Computed values

## reaction Ru(Me-amd)2(CO)* → Ru(Me-amd)2* + CO* on Ru(0001), Me-amd: N,N'-dimethylacetamidinate
RPBE//rev-vdW-DF2 results
remark: an earlier saddle may be higher
Ea from the adsorbed reactant: 0.03 eV